Calculated properties

Calculations on the ordered Ga0.25Al0.75As0.25Sb0.75 (11-20) surface (#156) (8.5 Å film) with r²SCAN yield an electron affinity of 3.8 eV. Calculations on Pd5Cu7 (C2/m) with PBEsol yield a formation energy of -0.1 eV/atom.